Calculated properties

r²SCAN+rVV10 run on cubic Lu₂Si₂O₇ (lutetium disilicate) (Fd3̄m, no. 227) finished: orientationally averaged effective hole mass (harmonic average) = 1.338 m_e